Q: What does PBEsol on rescaled r2SCAN geometries give for a free-standing 0.46 nm diameter [100] nanowire of Mo2N in I4_1/amd (wire stoichiometry Mo4N2, 6 atoms in the 1D unit cell) (remark: this method missed its lab check on elements' work functions; run without spin, though it may be magnetic)?
A: The Φ is 3.60 eV.

Task: estimate the r2SCAN+rVV10 with PBEsol's Born charges and ε∞ result for a rutile TiO2/SiO2 (001) superlattice (1 and 1 cation planes in turn, stress-free, space group Cmmm, the ideal rutile cell's axes a ≤ b, single domain at 0 K and fixed strain) (remark: this method missed its lab check; functionals disagree over twofold along one direction; undoped rutile TiO2 comes out much too soft).
Answer: static relative permittivity εr (lowest principal value) 19.1, second-largest eigenvalue of the total (electronic + ionic) dielectric tensor 33.5 and largest eigenvalue of the static dielectric tensor 125

Task: estimate the rev-vdW-DF2 result for AlHI(ads) → AlI(ads) + H(ads) on NiAl(110) with mixed Al/Ni termination (remark: this method puts whole depositions too far uphill).
Answer: ΔE_rxn (species adsorbed separately) -0.17 eV

Q: What does r²SCAN give for an O atom (bonded to 1 Ga and 3 Zn; 3.94 Å from the defect) at interstitial H (charge +1; as a hydroxyl; nearest metals Zn at 2.3 Å, Zn at 2.4 Å, Zn at 2.5 Å, Zn at 2.8 Å and Zn at 3.2 Å) in amorphous Ga-Zn oxide (Ga:Zn = 1:1) (remark: such values missed their lab check; a learned potential made the glass)?
A: The ¹⁷O QCC (C_Q) is 1.96 MHz and the asymmetry ηQ of the quadrupole coupling tensor is 0.69.

Q: What does HISS give for host Zn-O bond close to the interface of an amorphous SiO2 film on amorphous InGaZnO4 (0.6 Å into the amorphous SiO2 from interface 1, total charge 0, reaction: Zn-O + H2 → Zn-H + H-O) (remark: one path at one site in one model; the bonds that change differ from those named; not checked against measurements)?
A: The IS energy referenced to the separated reactants, neutral site and gas-phase H2 is -0.01 eV, the energy of the transition state with respect to the neutral site plus free H2 is 2.51 eV and the final-state energy, EFS, with the bare neutral site and H2 in the gas phase as the energy zero is 2.03 eV.

Task: estimate the ωB97X-D3(BJ) result for gaseous InH2F⁺ (doublet, rearranged, cation of: fluorodihydridoindium).
Answer: energy of zero-point vibrations 0.382 eV

Task: estimate the PBEsol ΔSCF on r2SCAN+rVV10 geometries result for a P atom (bonded to 3 H, and to Si of the surface) of intact adsorbed PH3 on β-Si3N4 (0001) surface without adsorbates (surface concentration Γ = 0.67 nm⁻²) (remark: not checked against measurements; the surface is metastable, as it has a lower form; at best metastable, as a reacted form is lower).
Answer: ΔEB(P 2p3/2) relative to P bound to 3 H in PH3(g) 0.40 eV

Task: estimate the transition-state theory on rev-vdW-DF2//r2SCAN+rVV10 result for the reaction [C2H3O2]* + Hf(MeCp)2Me(OMe) → Me* + [C2H3O2]Hf(MeCp)2(OMe) (Hf(MeCp)2Me(OMe) = methoxo(methyl)bis(methylcyclopentadienyl)hafnium) at a full inhibitor layer of acetic acid (bound by AcOH + OH* → C2H3O2* + H2O; 3.4 per nm²), less one molecule per cell, on amorphous SiO2 surface with an OH density of 4.1 nm⁻² (A = 1.45 nm², P = 10 Pa) (remark: not checked against measurements; an unconfirmed saddle; one patch of a glass that a learned potential made; the separated products may be too high; the slab has a lower form; with estimated vibrations).
Answer: log10(net TOF / s⁻¹) at 150 °C, without competing reactions -16.2, log10(net TOF / s⁻¹) at 250 °C, without competing reactions -13.5 and log10(net TOF / s⁻¹) at 350 °C, without competing reactions -11.6

Task: estimate the HSE06 result for the polar Pca2₁ phase of Hf0.5Zr0.5O2 with 3.12 cat.% Ce (unstressed, one Zr16Hf15CeO64 special quasi-random structure, single-domain, long axis labelled 1, positive 3 along the polarization relative to the fluorite parent phase) (remark: not checked against measurements).
Answer: d33 piezoelectric coefficient -1.8 pm/V, d31 piezoelectric coefficient -4.1 pm/V, d32 piezoelectric coefficient -2.0 pm/V, d15 piezoelectric coefficient -3.6 pm/V, d24 piezoelectric coefficient 6.3 pm/V and d33,f (clamped film, along c) -3.46 pm/V

Task: estimate the r2SCAN on r2SCAN+rVV10 geometries result for a free-standing rutile (P42/mnm) TiO2(110) slab with 4 cation layers ((2×1) cell, 2 HF(ads)/38 Å² on each side) (remark: not checked against measurements).
Answer: surface energy γ (mean of both faces, relative to the crystal and free HF at 0 K) -0.48 J m⁻² and ΔE per adsorbed HF with respect to the clean film (negative when adsorption is favored) -1.281 eV

Task: estimate the r2SCAN + T-matrix and Boltzmann transport result for Se_{O} in sapphire (Al2O3) (uncharged defects at 1E20/cm3, mean over crystal directions) (remark: this method missed its lab check).
Answer: LTC at room temperature with the defect modelled solely by its mass difference ΔM 32.5 W/(m·K) and κ_lat at room temperature with the defect modeled as a pure force-constant perturbation 31.1 W/(m·K)

Q: What does r2SCAN+rVV10 with PBEsol's Born charges and ε∞ give for a rutile TiO2/GeO2 (100) superlattice (1 and 1 cation planes in turn, stress-free, space group Cmmm, the ideal rutile cell's axes, single domain at 0 K and fixed strain) (remark: this method missed its lab check; undoped rutile TiO2 comes out much too soft)?
A: The static relative permittivity εr (lowest principal value) is 22.4, the second-largest eigenvalue of the total (electronic + ionic) dielectric tensor is 35.3 and the largest eigenvalue of the static dielectric tensor is 99.8.